Calculated properties

[rev-vdW-DF2 with HSE06 band edges] C-type La2O3, interstitial Ag atom (Ag_i), chemical potentials referenced to the elemental phases (remark: a lower state may be missing; not checked against measurements): defect formation energy E^f for a mid-gap Fermi level = 2.39 eV, lowest-formation-energy charge state at midgap = 1 e
[rev-vdW-DF2 with HSE06 band edges] copper oxide (Cu2O) in Pn-3m, interstitial Mn atom (Mn_i), chemical potentials referenced to the elemental phases (remark: a lower state may be missing; the guest may have taken a host atom's site; not checked against measurements): defect formation energy E^f for a mid-gap Fermi level = 1.51 eV, lowest-formation-energy charge state at midgap = 1 e